DFT results

At the r²SCAN+rVV10 level, P4/mmm MnPt(001) on I-42d ZnSiAs2(100) (remark: this method failed a lab check: work of separation) shows an interface separation energy of 2.14 J m-2.